Calculated properties

crystal & case & theory & remark & result \\
\hline
amorphous Ga₂O₃ & O atom (bonded to 3 Ga at 1.85 to 1.92 Å) (the lower in coupling of 2 such), melt-quench model no. 6, without defects & r²SCAN & such values missed their lab check; a learned potential made the glass & quadrupole coupling C_Q of ¹⁷O 5.46 MHz; field-gradient asymmetry η 0.27 \\
a-InGaZnO (In:Ga:Zn = 1:4:1) & O atom (bonded to 2 Ga and 1 Zn; 2.69 Å from the defect) at an O vacancy holding two H (charge 0; as two H on metals; the missing O was bonded to 3 Ga and 1 Zn; nearest metals Ga at 1.7 Å, Ga at 2.0 Å, Ga at 2.4 Å, Zn at 2.7 Å and Ga at 3.5 Å) & LAK on r2SCAN geometries & such values missed their lab check; a learned potential made the glass & quadrupole coupling C_Q of ¹⁷O 4.54 MHz \\
amorphous In-Ga oxide (In:Ga = 1:2) & O atom (bonded to 2 In and 1 Ga; to 1 In and 2 Ga without the defect; 3.30 Å from the defect) at an O vacancy with one H 4.3 Å away (charge +1; as H on metal; the missing O was bonded to 1 In and 2 Ga; the metals nearest to the vacant site are Ga at 1.9 Å, In at 2.0 Å, Ga at 2.3 Å, In at 2.9 Å and Ga at 3.5 Å) & r²SCAN & such values missed their lab check; a learned potential made the glass & quadrupole coupling C_Q of ¹⁷O 5.39 MHz; field-gradient asymmetry η 0.72 \\
amorphous In-Ga-O with In:Ga = 1:1 & O atom (bonded to 2 In and 1 Ga; 2.66 Å from the defect) at an O vacancy (charge 0; the missing O was bonded to 1 In and 2 Ga; nearest metals Ga at 1.5 Å, Ga at 1.7 Å, In at 2.3 Å, In at 3.5 Å and In at 3.6 Å) & HSE06 on r2SCAN geometries & such values missed their lab check; a learned potential made the glass & quadrupole coupling C_Q of ¹⁷O 6.26 MHz \\
amorphous Ga-Zn-O with Ga:Zn = 1:1 & O atom (bonded to 2 Ga and 1 Zn; 3.83 Å from the defect) at an O vacancy (charge 0; the missing O was bonded to 2 Ga and 2 Zn; nearest metals Ga at 1.2 Å, Ga at 1.6 Å, Zn at 2.4 Å, Zn at 2.4 Å and Zn at 3.4 Å) & HSE06 on r2SCAN geometries & such values missed their lab check; a learned potential made the glass & quadrupole coupling C_Q of ¹⁷O 5.42 MHz \\
a-InGaZnO (In:Ga:Zn = 2:3:1) & O atom (bonded to 2 In, 1 Ga and 1 Zn; 2.91 Å from the defect) at interstitial H (charge -1; as H on metal; nearest metals Ga at 1.9 Å, In at 1.9 Å, Ga at 3.0 Å, Ga at 3.2 Å and Ga at 3.3 Å) & r²SCAN & such values missed their lab check; a learned potential made the glass; usually not the lowest form at this charge & quadrupole coupling C_Q of ¹⁷O 5.90 MHz; field-gradient asymmetry η 0.22 \\
amorphous In-Ga-O with In:Ga = 1:5 & O atom (bonded to 1 In and 2 Ga at 1.83 to 2.12 Å) (the higher in coupling of 2 such), melt-quench model no. 7, without defects & r²SCAN & such values missed their lab check; a learned potential made the glass & quadrupole coupling C_Q of ¹⁷O 5.38 MHz; field-gradient asymmetry η 0.12 \\
amorphous Ga-Zn oxide (Ga:Zn = 1:5) & O atom (bonded to 3 Ga; 2.86 Å from the defect) at an O vacancy (charge 0; the missing O was bonded to 1 Ga and 3 Zn; nearest metals Ga at 1.6 Å, Zn at 1.7 Å, Zn at 2.6 Å, Zn at 2.8 Å and Ga at 3.2 Å) & HSE06 on r2SCAN geometries & such values missed their lab check; a learned potential made the glass & quadrupole coupling C_Q of ¹⁷O 5.66 MHz \\
a-InGaZnO (In:Ga:Zn = 1:1:4) & O atom (bonded to 1 In, 1 Ga and 2 Zn at 1.89 to 2.14 Å), melt-quench model no. 5, without defects & r²SCAN & such values missed their lab check; a learned potential made the glass & quadrupole coupling C_Q of ¹⁷O 3.77 MHz; field-gradient asymmetry η 0.25 \\
amorphous In-Zn-O with In:Zn = 1:3 & O atom (bonded to 4 Zn; 3.81 Å from the defect) at interstitial H (charge +1; as a hydroxyl; nearest metals Zn at 2.4 Å, Zn at 2.4 Å, Zn at 2.6 Å, Zn at 2.6 Å and In at 2.6 Å) & LAK on r2SCAN geometries & such values missed their lab check; a learned potential made the glass & quadrupole coupling C_Q of ¹⁷O -1.97 MHz \\
a-InGaZnO (In:Ga:Zn = 2:1:2) & O atom (bonded to 1 Ga and 3 Zn at 1.86 to 2.02 Å), melt-quench model no. 6, without defects & r²SCAN & such values missed their lab check; a learned potential made the glass & quadrupole coupling C_Q of ¹⁷O 1.33 MHz; field-gradient asymmetry η 0.41 \\
amorphous Ga-Zn-O with Ga:Zn = 1:2 & O atom (bonded to 2 Ga and 1 Zn; 2.95 Å from the defect) at an O vacancy with one H 4.0 Å away (charge -1; as H on metal; the missing O was bonded to 1 Ga and 2 Zn; the metals nearest to the vacant site are Zn at 1.4 Å, Zn at 1.7 Å, Ga at 2.1 Å, Ga at 3.1 Å and Zn at 3.2 Å) & r²SCAN & such values missed their lab check; a learned potential made the glass; metals trap two of the electrons, and in HSE06 such forms are almost never as stable as charge +1; the sign means little, as η is near 1 & quadrupole coupling C_Q of ¹⁷O -4.38 MHz; field-gradient asymmetry η 0.98 \\
a-InGaZnO (In:Ga:Zn = 1:2:1) & O atom (bonded to 3 Ga at 1.80 to 1.94 Å), melt-quench model no. 6, without defects & HSE06 on r2SCAN geometries & such values missed their lab check; a learned potential made the glass & quadrupole coupling C_Q of ¹⁷O 5.30 MHz \\
amorphous Ga-Zn oxide (Ga:Zn = 2:1) & O atom (bonded to 3 Ga; 2.95 Å from the defect) at interstitial H (charge +1; as a hydroxyl; nearest metals Ga at 2.5 Å, Ga at 2.6 Å, Ga at 2.7 Å, Zn at 2.9 Å and Ga at 2.9 Å) & LAK on r2SCAN geometries & such values missed their lab check; a learned potential made the glass; includes a lasting rearrangement of the glass & quadrupole coupling C_Q of ¹⁷O 5.65 MHz \\
amorphous In-Ga-O with In:Ga = 3:1 & O atom (bonded to 3 In and 1 Ga; to 2 In and 2 Ga without the defect; 3.52 Å from the defect) at an O vacancy (charge +2; the missing O was bonded to 2 In and 2 Ga; nearest metals Ga at 2.3 Å, In at 2.3 Å, Ga at 2.4 Å, In at 2.6 Å and Ga at 3.4 Å) & HSE06 on r2SCAN geometries & such values missed their lab check; a learned potential made the glass; includes a lasting rearrangement of the glass; the sign means little, as η is near 1 & quadrupole coupling C_Q of ¹⁷O -2.71 MHz \\
amorphous In-Zn-O with In:Zn = 1:1 & O atom (bonded to 3 In and 1 Zn; 3.87 Å from the defect) at an O vacancy (charge 0; the missing O was bonded to 1 In and 3 Zn; nearest metals In at 1.9 Å, Zn at 2.0 Å, Zn at 2.3 Å, Zn at 2.4 Å and In at 2.9 Å) & LAK on r2SCAN geometries & such values missed their lab check; a learned potential made the glass; it may ionize in a larger cell & quadrupole coupling C_Q of ¹⁷O -2.88 MHz \\
amorphous In-Ga-O with In:Ga = 2:1 & O atom (bonded to 2 In and 1 Ga; 2.92 Å from the defect) at an O vacancy holding one H (charge +1; as H on metal; the missing O was bonded to 2 In and 2 Ga; nearest metals Ga at 1.8 Å, Ga at 2.6 Å, In at 2.7 Å, Ga at 3.5 Å and Ga at 3.5 Å) & HSE06 on r2SCAN geometries & such values missed their lab check; a learned potential made the glass; includes a lasting rearrangement of the glass & quadrupole coupling C_Q of ¹⁷O 5.74 MHz \\
amorphous InGaZnO4 (cooled at 270 K/ps) & O atom (bonded to 1 Ga and 3 Zn; 2.89 Å from the defect) at an O vacancy (charge +2; the missing O was bonded to 1 In, 1 Ga and 1 Zn; nearest metals Zn at 1.9 Å, In at 2.2 Å, Zn at 2.5 Å, Ga at 3.1 Å and Zn at 3.4 Å) & HSE06 on r2SCAN geometries & such values missed their lab check; a learned potential made the glass; includes a lasting rearrangement of the glass & quadrupole coupling C_Q of ¹⁷O 2.10 MHz \\
amorphous Ga-Zn oxide (Ga:Zn = 5:1) & O atom (bonded to 3 Ga; to 2 Ga without the defect; 2.58 Å from the defect) at an O vacancy holding two H (charge 0; as two H on metals; the missing O was bonded to 3 Ga; nearest metals Ga at 1.7 Å, Ga at 1.9 Å, Ga at 2.0 Å, Ga at 3.2 Å and Zn at 3.2 Å) & r²SCAN & such values missed their lab check; a learned potential made the glass; includes a lasting rearrangement of the glass & quadrupole coupling C_Q of ¹⁷O 4.89 MHz; field-gradient asymmetry η 0.11 \\
amorphous In-Zn oxide (In:Zn = 5:1) & O atom (neighbours In at 2.07 Å (which has 5 O), In at 2.15 Å (6 O), In at 2.18 Å (6 O); 2.62 Å from the defect) at an O vacancy holding one H (charge -1; as H on metal; the missing O was bonded to 4 In; nearest metals In at 1.7 Å, In at 2.4 Å, In at 2.4 Å, In at 2.8 Å and Zn at 3.4 Å) & r²SCAN & such values missed their lab check; a learned potential made the glass; metals trap two of the electrons, and in HSE06 such forms are almost never as stable as charge +1 & quadrupole coupling C_Q of ¹⁷O 2.07 MHz; field-gradient asymmetry η 0.80 \\
amorphous In-Zn oxide (In:Zn = 2:1) & O atom (bonded to 4 In; 3.82 Å from the defect) at an O vacancy (charge +2; the missing O was bonded to 3 In; nearest metals In at 2.3 Å, In at 2.3 Å, In at 2.4 Å, Zn at 3.1 Å and In at 3.6 Å) & LAK on r2SCAN geometries & such values missed their lab check; a learned potential made the glass & quadrupole coupling C_Q of ¹⁷O -0.47 MHz \\
a-InGaZnO (In:Ga:Zn = 1:1:2) & O atom (bonded to 1 In, 1 Ga and 1 Zn; 3.61 Å from the defect) at an O vacancy (charge +2; the missing O was bonded to 4 Zn; nearest metals Zn at 1.9 Å, Zn at 2.2 Å, Zn at 2.4 Å, Zn at 2.7 Å and Zn at 2.9 Å) & r²SCAN & such values missed their lab check; a learned potential made the glass & quadrupole coupling C_Q of ¹⁷O 5.85 MHz; field-gradient asymmetry η 0.45 \\
a-InGaZnO (In:Ga:Zn = 1:3:2) & O atom (bonded to 1 In and 2 Ga at 1.86 to 2.21 Å), melt-quench model no. 8, without defects & r²SCAN & such values missed their lab check; a learned potential made the glass & quadrupole coupling C_Q of ¹⁷O 3.82 MHz; field-gradient asymmetry η 0.29 \\
a-InGaZnO (In:Ga:Zn = 3:1:2) & O atom (bonded to 2 In and 2 Ga; 3.92 Å from the defect) at an O vacancy holding two H (charge +2; as one H on metal and a hydroxyl; the missing O was bonded to 4 In; nearest metals In at 2.1 Å, In at 2.3 Å, In at 2.3 Å, In at 2.6 Å and Ga at 3.5 Å) & HSE06 on r2SCAN geometries & such values missed their lab check; a learned potential made the glass & quadrupole coupling C_Q of ¹⁷O -2.53 MHz \\